DFT results

## CsCl-type CsBr
r2SCAN results
volume: 40.4 Å³ per atom